Formula, Space group, Case, Method, Remark, Result
Ti2FeIn intermetallic, -, "slab cut parallel to the (110) plane, ~8 Å thick, indexed on the ordered crystal's axes, outermost In replaced by Cd", SCAN+rVV10, -, density of states N(E) averaged over approximately E_F ± 0.2 eV 0.797 states/eV per atom
ZrSnS2Te2, Pm, "sheet, 2 layers", r²SCAN+D3(BJ), -, density of states N(E) averaged over approximately E_F ± 0.2 eV 0.253 states/eV per atom
SmMnSi, P4/nmm, -, TM, -, density of states N(E) averaged over approximately E_F ± 0.2 eV 2.264 states/eV per atom; degree of spin polarisation around E_F 53.28 %; largest local magnetic moment (spin contribution) 5.404 μ_B
CrRh3 intermetallic, -, "slab cut parallel to the (100) plane, thickness ~8 Å, Pt replacing the outermost Cr atoms", DFT (LDA), -, density of states N(E) averaged over approximately E_F ± 0.2 eV 1.329 states/eV per atom
manganese aluminum telluride MnAlTe4, P2/m, "free-standing 2D crystal, layer number N = 1", r²SCAN+rVV10, doubtful, density of states N(E) averaged over approximately E_F ± 0.2 eV 0.360 states/eV per atom
Pd6AlSn2, P-62m, "(10-10) surface, 6.1 Å film", DFT-HSE06, -, density of states N(E) averaged over approximately E_F ± 0.2 eV 0.265 states/eV per atom
Hf2VPt, P4/mmm, "(110) surface, 9.2 Å film", PBEsol+SOC, "doubtful: the run may have ended in a false, metastable or unconverged electronic or spin state", density of states N(E) averaged over approximately E_F ± 0.2 eV 1.438 states/eV per atom; largest local magnetic moment (spin contribution) 0.001 μ_B
ScHfCu, P4/nmm, "(100) surface, 7.8 Å film", DFT-r2SCAN, -, density of states N(E) averaged over approximately E_F ± 0.2 eV 1.189 states/eV per atom
Au2Ag3In2 intermetallic, C2/m, "(001) slab, film thickness 13.1 Å", r²SCAN+SOC, doubtful, density of states N(E) averaged over approximately E_F ± 0.2 eV 0.370 states/eV per atom
L21 GaPd2Sc, -, -, DFT (LDA), -, density of states N(E) averaged over approximately E_F ± 0.2 eV 0.494 states/eV per atom; average band velocity magnitude at E_F 6.207 10⁵ m/s
HfPtPd2 intermetallic, I4/mmm, "(100) slab, film thickness 4.0 Å", BEEF-vdW, -, density of states N(E) averaged over approximately E_F ± 0.2 eV 0.455 states/eV per atom
zirconium nickel silicide Zr3Ni4Si2, P-62m, -, r²SCAN+rVV10, -, density of states N(E) averaged over approximately E_F ± 0.2 eV 0.853 states/eV per atom